Calculated properties

LiAlS2 [I-42d]
functional: DFT-HSE06
calculated minimum vertical band gap: 4.606 eV

AlBa₂O₆Ta [P4/mmm]
functional: DFT (LDA)
remark: doubtful: it includes the strain energy of another functional's geometry
ΔEf: -3.34 eV/atom

CdZr₃ [Pm-3m]
functional: DFT-HSE06
calculated VBM–CBM gap: 0.00 eV

NbSbP2O10 [P4mm], +1.6% biaxial strain in the (001) plane
functional: DFT-r2SCAN
ε⊥ (normal to the (001) plane): -0.723 %

ordered In₀.₇₅Ga₀.₂₅Te₀.₅S₀.₅ [Cm]
functional: rVV10
calculated VBM–CBM gap: 0.22 eV

Al₂B₃N₅ [I-4m2], at 2 GPa
functional: AM05
calculated minimum vertical band gap: 3.172 eV

AgCd₂GaSe₄ [I-42m]
functional: DFT-r2SCAN
ΔEf: -0.64 eV/atom

SrRu2SiGe [I4mm]
functional: DFT-HSE06
density of states N(E) averaged over approximately EF ± 0.4 eV: 0.215 states/eV per atom
ω_max(Γ) of the simulation cell: 410.5 1/cm
alloy formation enthalpy from the I4/mmm parent compounds SrRu₂Ge₂ and SrRu₂Si₂: -3.079 meV atom⁻¹

Be2CdZn2S5 [R3m], +2% biaxial strain in the (11-20) plane
functional: MACE-MPA-0 (machine-learned potential)
lowest zone-centre optic mode frequency (negative when imaginary): 42.92 1/cm

ordered MgTe₀.₅S₀.₅ [Cm]
functional: RPA@r²SCAN
remark: doubtful: it includes the strain energy of another functional's geometry
alloy formation enthalpy from the R-3m parent compounds MgTe and MgS: 62.87 meV atom⁻¹

AgAlAu₅ [P4/mmm]
functional: PET-OMAD-S (machine-learned potential)
elastic stiffness c44: 45.98 GPa
Poisson's ratio (Hill): 0.421
vL (polycrystal): 3.259 km s⁻¹
speed of sound (shear waves, polycrystal): 1.205 km s⁻¹
Debye temperature from elastic wave velocities: 157.4 K

ZrAuCu4 [F-43m], +0.8% biaxial strain in the (111) plane
functional: EAM (force field)
lowest zone-centre optic mode frequency (negative when imaginary): 73.73 1/cm

MgGa2SiP4 [I-42m]
functional: PET-OMat-S+D3(BJ) (machine-learned potential)
volume per atom: 20.4 Å³/atom

AlAu [P4/nmm]
functional: DFT-HSE06
volume per atom: 16.7 Å³/atom

Ti5VC3 [P31m]
functional: PET-OMAD-S (machine-learned potential)
volume per atom: 12.5 Å³/atom

TiMoReS6 [Cm]
functional: BEEF-vdW
volume per atom: 19.6 Å³/atom